Relaxed structures from a DFT study of the gas-phase oxidative addition Ir(CH2CHCH2)(CO)2 + H2O → IrH(CH2CHCH2)(OH)(CO)2

They can include metastable forms and fragments. Learned potentials proposed many of the starting structures.

A free molecule (5 C, 7 H, 1 Ir and 3 O atoms, singlet), relaxed in ωB97X-D3(BJ):
16
pbc="F F F"
Ir 0.467 -0.217 0.434
C 0.371 0.805 -1.467
H 0.99 1.679 -1.687
H 0.439 -0.022 -2.179
C -0.889 1.045 -0.814
H -1.075 2.053 -0.421
C -1.706 0.011 -0.346
H -2.549 0.262 0.303
H -1.723 -0.959 -0.851
C 0.822 1.311 1.474
O 1.085 2.232 2.094
C 0.237 -1.425 1.928
O 0.113 -2.183 2.764
H 2.049 -0.465 0.407
O 0.249 -1.887 -0.718
H 1.12 -2.241 -0.921
